DFT results

Q: What does DD-PBE0 on HSE06 geometries give for Sr_Hf-v_O in HZO (HfZrO4) in Pc (polar orthorhombic phase, Hf and Zr in alternate (001) planes, charge +1, spin 1/2, on the O site with 2 Hf and 1 Zr at a mean 2.11 Å, about C1 symmetry, nucleus: Hf with 8 O at 2.05 to 2.83 Å, 2.83 Å from the atom with the most spin) (remark: this charge is never the stable one; the isotropic part lacks core polarization)?
A: The ¹⁷⁷Hf isotropic hyperfine parameter a_iso is -8.63 MHz and the ¹⁷⁷Hf dipolar HFC A_dip (A∥ = A_iso + 2A_dip) is -0.39 MHz.

Q: What does HSE give for La_Hf-W_Hf in monoclinic hafnium oxide in P21/c (charge 0, spin 1/2, about C1 symmetry, nucleus: Hf with 7 O at 2.04 to 2.39 Å, 3.47 Å from the atom with the most spin) (remark: hardly checked against measurements for such a metal; the isotropic part lacks core polarization)?
A: The ¹⁷⁷Hf isotropic hyperfine parameter a_iso is 7.07 MHz and the ¹⁷⁷Hf dipolar HFC A_dip (A∥ = A_iso + 2A_dip) is 0.65 MHz.